* Mg2LaPrPt2In6 (Pmm2): r2SCAN meta-GGA (remark: doubtful: it includes the strain energy of another functional's geometry) E_mix (ref. MgLaPtIn3 and MgPrPtIn3, both Pmma) -2.085 meV atom⁻¹
* SrCaCu2As2 (P-3m1): SevenNet-0 (machine-learned potential) C44 19.68 GPa, ν (Hill average) 0.320, longitudinal sound velocity vl (polycrystalline) 4.175 km s⁻¹, transverse elastic wave velocity in the polycrystal 2.146 km s⁻¹, Debye temperature from elastic constants 257.6 K
* MnBiSe2I (C2/m), antimony substitutional on bismuth, substituted fraction x = 1/6: DFT (PBEsol) (remark: not the ground state) calculated width of the largest electronic gap close to EF 0.379 eV, calculated energy of the lowest unoccupied state relative to the highest occupied state 0.379 eV
* Ca2RhN2 (I4/mmm): DFT-LDA calculated energy gap 0.00 eV
* CaGe2 (P-3m1), neutral germanium monovacancy (site 3 of 4), 36-site supercell, μ_Ge at the Ge-rich limit: PET-OMAD-S (machine-learned potential) ΔEf 2.19 eV
* CaZnP (C2/m), (001) surface, 6.3 Å film: DFT (PBEsol) valence band maximum below the vacuum level 3.05 eV
* In4GaP4Sb (Imm2): r2SCAN meta-GGA bulk modulus 65 GPa
* AgLiCdSiS4 (I-4): DFT (PBEsol) optical transition energy (median) 5.832 eV
* PtSi2 (Pnnm), gallium substitutional on silicon, substituted fraction x = 1/16: DFT (PBEsol) density of electronic states g(E) within roughly 0.4 eV on either side of the Fermi level 0.337 states/eV per atom
* UReB4(010) (Cmmm), 13.9 Å thick layer: r2SCAN meta-GGA E_surf 2.79 J/m²
* CuInGe2O6 (R3), cadmium substitutional on copper, substituted fraction x = 1/4: HSE06 hybrid DFT (remark: doubtful: it includes the strain energy of another functional's geometry) substitution energy -0.31 eV
* NbRuNiAl(110) (F-43m), 8.6 Å thick layer: DFT (PBEsol) calculated energy gap 0.00 eV
* YZr3Al8 (R3m), niobium substitutional on zirconium (next to 12 Al and 4 Zr), substituted fraction x = 1/12: HISS density of electronic states g(E) within roughly 0.4 eV on either side of the Fermi level 0.284 states/eV per atom
* LaSiO3F (P-62m): HSE06 hybrid DFT calculated energy gap 5.28 eV
* Au2Ag3In2(001) (C2/m), 13.1 Å thick layer: PET-MAD-S 1.6 (machine-learned potential) E_surf 0.68 J/m²
* Pt2CuAl (Pmmm), silver substitutional on copper, substituted fraction x = 1/8: r2SCAN meta-GGA unit-cell parameter a 2.848 Å, unit-cell parameter b 3.447 Å, lattice parameter c 5.678 Å, average bond length at the dopant site (12 nearest neighbors) 2.766 Å, lattice volume change on a per-atom basis 1.371 %
* Sr2TlSbO6 (R-3): r2SCAN meta-GGA unit-cell parameter a 5.896 Å, lattice parameter c 13.99 Å
* ScTe (P63/mmc): optB88-vdW density of electronic states g(E) within roughly 0.4 eV on either side of the Fermi level 0.712 states/eV per atom
* In3AsSb2 (C2/m), (010) surface, 8.9 Å film: HSE06 hybrid DFT density of electronic states g(E) within roughly 0.2 eV on either side of the Fermi level 0.369 states/eV per atom
* SiO2 (P1), Be substituting for Si (site 2 of 4), 1 in 8: TASK net spin magnetisation per cell 1.999 Bohr magnetons, highest spin magnetic moment among all atomic sites 0.564 Bohr magnetons, optical transition energy (median) 1.765 eV
* Ti2Ta, thin (10-11)-oriented layer, with a thickness of about 9 Å: DFT (PBEsol) WF 4.55 eV
* HfTiMo2N2 (Pm): DFT (PBEsol) density of electronic states g(E) within roughly 0.4 eV on either side of the Fermi level 0.456 states/eV per atom
* MgZr3 (Pmmn), (001) surface, 11.0 Å film: HSE06 hybrid DFT calculated energy gap 0.00 eV
* Pt2NiSi4(11-20) (R-3m), 3.8 Å thick layer: HSE06 hybrid DFT WF 5.01 eV